substitutional Ag on the Ti site in amorphous Ti₄₂C₁₇N₄₁, mean over sites / PBEsol on r2SCAN geometries (remark: not checked against measurements; a learned potential made the glass) / substitutional energy with respect to bulk silver and bulk titanium: 4.91 eV
HfZrO4 (Pc), vacancy of O next to interstitial H, polar orthorhombic phase, Hf and Zr in alternate (001) planes, charge -1, at a 4-fold site of O, C1 symmetry, atom: the defect's H, with 1 Hf, 2 Zr and 3 O as neighbours / r2SCAN / highest local vibrational mode (LVM) frequency with only this atom allowed to move: 1589 cm^-1 / middle principal Einstein frequency of the atom with the rest of the lattice held fixed: 1111 cm^-1 / lowest principal Einstein frequency of the atom with the rest of the lattice held fixed: 559 cm^-1
gas-phase dissociative ionization e⁻ + BMe → B + CH3⁺ + 2 e⁻ / r2SCAN-D4//ωB97X-D3(BJ) (remark: not checked against measurements) / thermochemical reaction threshold ΔE(0 K): 13.88 eV
β-Ga₂O₃, V_{Ga}-V_{O} associate, charge 0, spin 1/2, on the Ga site with 4 O at a mean 1.84 Å and the O site with 3 Ga at a mean 1.91 Å, about Cs symmetry, nucleus: Ga with 4 O at 1.82 to 1.87 Å, 4.29 Å from the atom with the most spin / HSE06 (remark: the isotropic part lacks core polarization) / ⁶⁹Ga isotropic hyperfine coupling: -3.93 MHz / axial hyperfine coupling constant b of ⁶⁹Ga (with A∥ = a + 2b): 0.39 MHz
amorphous Al₂O₃ with 7.2×10¹⁴ F atoms/cm², ligand transfer F* + AlH(CH3)2 → H* + AlF(CH3)2, which hands H to a top Al atom (originally bonded to 2 O and 2 F), 1.11 nm² cell / ωB97M-V//r2SCAN+rVV10 (remark: not checked against measurements; one patch of a glass that a learned potential made; the surface is metastable, as it has a lower form) / energy of adsorption before the reaction step (negative if bound): -1.79 eV / energy change of reaction, separated reactants to products after desorption: -0.17 eV
Si-Si bond cleavage in Si(SiH₃)₂(OH)-SiH₃ (a cluster model of silicon) by HF in aqueous solution, 2 further explicit waters, etchant at 1 mol/L, associative path / ωB97M-V/SMD//B3LYP-D4 (remark: this method missed its lab check) / Gibbs energy change ΔG for forming the prereaction complex from the separated reactants at 25 °C: 21.9 kJ/mol / Gibbs free energy of the first transition state (Si-F bond formation and 2 H transfers) relative to the separated reactants at 25 °C: 70.7 kJ/mol / ΔG of the adduct intermediate with respect to the separate reactants at 25 °C: 67.6 kJ/mol / G_rel of TS2 (Si–Si scission + 2 H transfers, 25 °C, zero at isolated reactants): 105.9 kJ/mol / free energy of the product complex with respect to the isolated reactants at 25 °C: -87.1 kJ/mol
one zinc atom on an unsupported 1H-WS₂ monolayer with two neighbouring sulfur vacancies on the upper side, at the transition state for passing through / r2SCAN+rVV10 / atom height above the monolayer mid-plane: -0.58 Å / net Bader charge of Zn: 0.26 e / site-projected moment of Zn (Hirshfeld scheme): 0.00 Bohr magnetons / total magnetic moment: 0 Bohr magnetons / closest Zn–S distance: 2.15 Å / closest Zn–W distance: 2.37 Å
the gas-phase dissociative ionization e⁻ + Zn(allyl) → Zn⁺ + allyl + 2 e⁻ / B2GP-PLYP-D3(BJ)//ωB97X-D3(BJ) (remark: not checked against measurements) / thermochemical reaction threshold ΔE(0 K): 9.38 eV
Co lattice-matched in-plane to an Pt(100) substrate / r2SCAN+rVV10 (remark: this method missed its lab check on wetting; the program warned about an electronic state; the reference is hcp Co, though this method puts fcc lower) / formation energy per atom of monolayer 2 relative to the unstrained bulk metal: 0.04 eV / formation energy per atom of monolayer 3 relative to the unstrained bulk metal: 0.03 eV
CH₂CHCHC(a) → CHCHCHC(a) + H(a) on the Ir(211) facet / harmonic transition-state theory on rev-vdW-DF2 (remark: this method missed its lab check on barriers) / log10(k1/s⁻¹), forward step, T = 200 °C: 8.9 / log10(k1/s⁻¹), forward step, T = 300 °C: 9.6 / log10(k1/s⁻¹), forward step, T = 400 °C: 10.1 / log₁₀(k_−1/s⁻¹), reverse step, per site with θ = 1 for each reacting adsorbate, T = 300 °C: 6.2
β-Si₃N₄ (P6₃/m), Nᵢ center, net spin 1 μB at charge +2 and 0 μB at charge +1 / HISS / ΔQ in the one-dimensional configuration coordinate diagram (+2/+1): 3.22 amu^½ Å / maximum ionic displacement between the +2 and +1 charge states: 0.37 Å
dissociative electron capture by ZnO to give Zn + O⁻ in the gas phase / PBE0-D3(BJ)//ωB97X-D3(BJ) (remark: not checked against measurements; the neutral has a lower form) / thermochemical reaction threshold ΔE(0 K): -0.17 eV
formation of Al(CH₃CH(CH₂)CH₃)2* and Cl* from Al(CH₃CH(CH₂)CH₃)2Cl* on the Al-terminated (001) facet of θ-phase CuAl₂ / r2SCAN+rVV10//rev-vdW-DF2 (remark: this method puts whole depositions too far uphill) / ΔE of reaction with adsorbates at infinite separation: 0.43 eV
2H-WS2 (P63/mmc), Sr on W's site / r2SCAN+rVV10 / nearest-neighbor Sr-S distance (charge state 0): 2.61 Å / Sr displacement from the ideal lattice site, charge state 0: 0.28 Å
clean Co(0001), reaction Hf(NMe2)4 → C8H23HfN4* + H* (by C-H scission; Hf(NMe2)4 = tetrakis(dimethylamido)hafnium) at a full inhibitor layer of butanethiol (bound by BuSH → C4H9S* + ½ H2; 6.1 per nm²), less one molecule per cell,, 1.47 nm² cell, gas at 10 Pa / transition-state theory on r2SCAN+rVV10 (remark: not checked against measurements; a surface atom is drawn up, over an unknown barrier; from a constrained structure, not a true saddle; the final products' energy is unknown; with estimated vibrations) / log10(net TOF / s⁻¹) at 150 °C, without competing reactions: -39.4 / log10(net TOF / s⁻¹) at 250 °C, without competing reactions: -32.9 / log10(net TOF / s⁻¹) at 350 °C, without competing reactions: -28.5
amorphous HfO2 with 6.7 OH per nm², full inhibitor layer of 1-hexyne (bound by BuCCH + OH* → C6H9* + H2O), 1.19 nm² cell, 5.0 molecules per nm² / r2SCAN+rVV10 (remark: one patch of a glass that a learned potential made; the full layer is unfavourable at 200 °C and 100 Pa) / largest gap diameter with the least tightly bound molecule missing: 2.6 Å / fraction of the surface shadowed by the molecules' van der Waals spheres: 0.97 / largest pinhole diameter: 1.2 Å / mean z_top of the molecules above the surface: 5.5 Å
amorphous InGaZnO4 of low density (5.24 g/cm³), Ga atom (bonded to 4 O; 3.09 Å from the defect) at an O vacancy (charge +2; the missing O was bonded to 1 In and 2 Zn; nearest metals Zn at 2.2 Å, In at 2.4 Å, Zn at 3.0 Å, Ga at 3.1 Å and Ga at 3.2 Å) / r2SCAN (remark: such values missed their lab check; a learned potential made the glass) / C_Q (e²qQ/h) of ⁷¹Ga: 16.4 MHz / electric-field-gradient (EFG) asymmetry η: 0.40
vitreous SiO₂, reaction Si-O + HF → Si-F + H-O of one molecule with one Si-O bond, at one 1.63 Å bond picked as typical, with the attacked Si bonded to 4 O, and the leaving O to 2 Si at an angle of 128° to the bond / r2SCAN on r2SCAN+rVV10 geometries (remark: barely checked against measurements; a learned potential made the glass; probably about 0.2 eV too low, to judge by coupled cluster on molecules) / TS energy (relative to the isolated molecule and bare glass): 0.96 eV / transition-state energy above the molecule's lowest state beside the bond: 1.28 eV
Zn/Zr co-substituted GaN in the layered hexagonal phase, kept flat, with cation-site fractions of 4.17% and 4.17%, respectively, stress-free, one quasi-random Ga44Zn2Zr2N48 cell / r2SCAN+rVV10 (remark: not checked against measurements) / unit-cell parameter a: 3.323 Å / c lattice parameter: 4.711 Å
gaseous InH(OiPr), name: hydrido(isopropoxo)indium / ωB97M-V//ωB97X-D3(BJ) / energy change of the cation on relaxation from the neutral geometry: -1.05 eV / ΔE_relax (anion, neutral geometry → anion geometry): -0.52 eV
TeH⁻ formation through loss of neutral SiH₃ in DEA to gaseous TeH(SiH₃) / PBE0-D3(BJ)//ωB97X-D3(BJ) (remark: not checked against measurements) / thermochemical reaction threshold ΔE(0 K): 0.64 eV
AlHI2 adsorbed on Al/Sc-terminated Al3Sc(111) / optB88-vdW//rev-vdW-DF2 (remark: the same calculation in rev-vdW-DF2 missed its lab check on binding energies; some starts fell apart, so it may be short-lived) / harmonic free energy of adsorption at 10 Pa and 200 °C: -0.93 eV / harmonic free energy of adsorption at 10 Pa and 300 °C: -0.67 eV / harmonic free energy of adsorption at 10 Pa and 400 °C: -0.42 eV
the gas-phase dissociative ionization e⁻ + Sb(iPr)Cl2 → Sb(iPr)Cl + Cl⁺ + 2 e⁻ / ωB97M-V//ωB97X-D3(BJ) (remark: not checked against measurements) / thermochemical reaction threshold ΔE(0 K): 16.45 eV
adsorbed CCHCHC(C)C on Ru(101̄5) / r2SCAN+rVV10//rev-vdW-DF2 (remark: the same calculation in rev-vdW-DF2 missed its lab check) / formation energy relative to CH₄(g) and H₂(g): 6.96 eV
initially bare TiN(100) after replacing 11.2 N per nm² with O, 0.71 nm² cell / r2SCAN+rVV10 (remark: the slab may be too thin) / vacuum level relative to the Fermi level: 2.41 eV / work function change relative to the unmodified surface: -0.39 eV
gas-phase ion-pair formation e⁻ + InMeCl2 → InCl2⁻ + CH3⁺ + e⁻ / CCSD(T)//ωB97X-D3(BJ) (remark: not checked against measurements) / thermochemical reaction threshold ΔE(0 K): 9.15 eV
surface reaction between MoOF₄* and Si(CH₃)₃* giving MoOF₃* and SiF(CH₃)₃* on molybdenum (110) / harmonic transition-state theory on RPBE//rev-vdW-DF2 (remark: only an estimate, as no saddle converged) / log10 of the forward reaction rate per site in s⁻¹ at unit coverages and 200 °C: 7.5 / log10 of the forward reaction rate per site in s⁻¹ at unit coverages and 300 °C: 8.6 / log10 of the forward reaction rate per site in s⁻¹ at unit coverages and 400 °C: 9.4 / log₁₀(k_−1/s⁻¹), reverse step, per site with θ = 1 for each reacting adsorbate, T = 300 °C: -0.6
In-Zn-O in the amorphous phase (In:Zn at. ratio 2:1), In atom (bonded to 6 O; 3.92 Å from the defect) at an O vacancy (charge +2; the missing O was bonded to 3 In; nearest metals In at 2.2 Å, In at 2.2 Å, In at 2.8 Å, In at 3.3 Å and In at 3.6 Å) / HSE06 on r2SCAN geometries (remark: such values missed their lab check, which had only other elements; a learned potential made the glass; includes a lasting rearrangement of the glass) / ¹¹⁵In C_Q: -275 MHz
rhombohedral GeTe, Nb_{Ge} center / r2SCAN+rVV10 with HSE06 band edges (remark: this method missed its lab check) / lowest charge state that is stable: 0.00 e
aqueous-phase reaction of Si(CH₃)(NH₂)₂(NHSiH₃) with H₃PO₄ to form Si(CH₃)(NH₂)₂(OP(O)(OH)₂) and SiH₃(NH₂), undissociated molecules at 1 mol/L in pure water, no explicit solvent / r2SCAN-D4/SMD//B3LYP-D4 (remark: checked against only a few measurements) / reaction Gibbs energy ΔrG at 25 °C: -81.2 kJ/mol
C₉₆H₅₄ model of a-C:H at 36 at% H, one Cl2 molecule, at one cell's lowest site, centred 1.5 Å from the nearest atom of the undisturbed glass, closest contact Cl to H 2.18 Å / PBE0-D3(BJ) on r2SCAN+rVV10 geometries (remark: not checked against measurements; the glass is a bond-switching model; for the intact gas, which may also react with the glass) / dissolution energy (referenced to the free gas, negative if favorable): 1.42 eV
neutral Cu atom interacting with a neutral In atom in vacuum, lowest electronic state found, classical scattering by the repulsive part of the potential, by centre-of-mass energy / scalar-relativistic ωB97M-V (remark: not checked against measurements) / momentum transfer cross-section σmt at a collision energy of 100 eV: 4.39 Å² / momentum transfer cross-section σmt at a collision energy of 300 eV: 2.79 Å² / momentum transfer cross-section σmt at a collision energy of 1000 eV: 1.50 Å² / momentum transfer cross-section σmt at a collision energy of 3000 eV: 0.803 Å²